KRb2TeH in P4/mmm, +3% strain applied along the [100] axis by PBEsol+D3 → computed band gap 2.16 eV
Sb2ZrO5 in Cmc21 by r2SCAN → density 5.616 g/cm³, mean distance to the nearest neighbour 1.998 Å, lattice constant a 18.26 Å, lattice constant b 5.021 Å, lattice constant c 5.350 Å, mean distance from the Sb site to its 6 nearest neighbours 2.469 Å
NbSi5C6 in P3m1 by HSE06 → density of states within about 0.4 eV of the Fermi level 0.145 states/eV per atom
C49 hafnium disilicide in Cmcm by vdW-DF3-opt1 → density of states within about 0.2 eV of the Fermi level 0.250 states/eV per atom
K2AgCuTe2 in P-6m2 by PBEsol → computed smallest direct gap 0.391 eV
PbCdCu2STe3 in Cm by BEEF-vdW → volume 30.4 Å³/atom
Al2In4PSb5 in P3m1 by PET-MAD-S 1.6 (machine-learned potential) → volume 31.4 Å³/atom
As3BN4 in P-43m, in the unit cell of In3BN4 by rev-vdW-DF2 → lowest optical phonon at the zone centre (negative if imaginary) -186.3 cm⁻¹